Computed values

the gas-phase protolysis SiHCl3 + CH3SH → SiHCl2SCH3 + HCl; ωB97X-D3(BJ); Si–S internuclear separation for the new bond in the first-listed product: 2.09 Å; Mayer bond order between the newly bonded Si and S atoms in the first product: 1.24; Hirshfeld atomic charge of silicon in product 1: 0.31 e; d(H–Cl) of the new bond in the second product: 1.28 Å; Mayer's bond order for the new hydrogen-chlorine bond in the second-listed product: 0.99